DFT results

r2SCAN+rVV10 predicts that layered hexagonal (held flat) AlN with Mg on 12.5% of the cation sites and W on 4.17% of the cation sites (stress-free, one quasi-random Al40Mg6W2N48 cell) has an effective coordination number of Al of 4.5, a d_mean(Al), bond length of 1.946 Å, an effective coordination number of Mg of 4.8, a d_mean(Mg), bond length of 2.074 Å, an effective coordination number of W of 4.6 and a d_mean(W), bond length of 1.930 Å.

r2SCAN+rVV10 gives rs-AlN with 12.5 cation% Zn and 4.17 cation% W (fully relaxed, single Al₄₀Zn₆W₂N₄₈ SQS) an effective coordination number of Al of 5.9, a d_mean(Al), bond length of 2.028 Å, an effective coordination number of Zn of 5.8, a d_mean(Zn), bond length of 2.127 Å, an effective coordination number of W of 5.6 and a d_mean(W), bond length of 1.997 Å.

r2SCAN+rVV10 gives Zn-Zr co-doped h-BN-like Al₀.₇₅Sc₀.₂₅N (4.17% Zn, 4.17% Zr of cation sites), constrained to be planar (fully relaxed, single Al₃₂Sc₁₂Zr₂Zn₂N₄₈ SQS) an effective coordination number of Al of 4.5, a d_mean(Al), bond length of 1.969 Å, an effective coordination number of Zr of 4.8, a d_mean(Zr), bond length of 2.089 Å, an effective coordination number of Sc of 4.8 and a d_mean(Sc), bond length of 2.111 Å.

r2SCAN+rVV10 gives zinc blende Al₀.₆₇Sc₀.₃₃N with P on 4.17% of the anion sites (fully relaxed, single Al₃₂Sc₁₆P₂N₄₆ SQS) an effective coordination number of Al of 3.8, a d_mean(Al), bond length of 1.915 Å, an effective coordination number of Sc of 4.0, a d_mean(Sc), bond length of 2.085 Å, an effective coordination number of N of 3.8 and a d_mean(N), bond length of 1.953 Å.

r2SCAN+rVV10 predicts that zinc-blende-type AlN alloyed with Be and Sn at cation fractions of 4.17% and 4.17%, respectively (fully relaxed, single Al₄₄Be₂Sn₂N₄₈ SQS) has an effective coordination number of Al of 4.0, a d_mean(Al), bond length of 1.890 Å, an effective coordination number of Sn of 4.0, a d_mean(Sn), bond length of 2.039 Å, an effective coordination number of Be of 3.9 and a d_mean(Be), bond length of 1.833 Å.

r2SCAN+rVV10 gives zinc blende AlN with Sr on 4.17% of the cation sites and Hf on 4.17% of the cation sites (stress-free, one quasi-random Al44Sr2Hf2N48 cell) an effective coordination number of Al of 4.0, a d_mean(Al), bond length of 1.900 Å, an effective coordination number of Hf of 4.0, a d_mean(Hf), bond length of 2.036 Å, an effective coordination number of Sr of 4.0 and a d_mean(Sr), bond length of 2.325 Å.